When an In atom (neighbours O at 2.10, 2.10, 2.21 and 2.21 Å; H at 1.85 Å; nearest metal Ga at 3.18 Å; 1.85 Å from the defect) at an O vacancy holding one H (charge +1; as H on metal; the missing O was bonded to 3 Ga; nearest metals Ga at 1.6 Å, Ga at 2.1 Å, Ga at 2.7 Å, Ga at 2.8 Å and In at 3.3 Å) in InGaZnO4 quenched into the amorphous state at 3 K ps⁻¹ is calculated with HSE06 on r2SCAN geometries (remark: such values missed their lab check, which had only other elements; a learned potential made the glass; includes a lasting rearrangement of the glass), the quadrupole coupling C_Q of ¹¹⁵In is -194 MHz and the field-gradient asymmetry η is 0.81.
When the reaction O-H* + SiH3Cl → O-SiH2Cl* + H2 on methylated amorphous SiO2 (a model of SiOCH), with 2.8 Si-CH3 and 1.4 OH per nm² (1.45 nm² cell, gas at 10 Pa) is calculated with transition-state theory on r2SCAN+rVV10 (remark: this method missed its lab check on sticking probabilities; one patch of a glass that a learned potential made; the slab may have a lower form; with estimated vibrations), the log10 of the prefactor of the reaction from the adsorbed state in s⁻¹ (250 °C) is 11.5 and the log10 of the rate constant of the reaction from the adsorbed state in s⁻¹ (250 °C) is -1.8.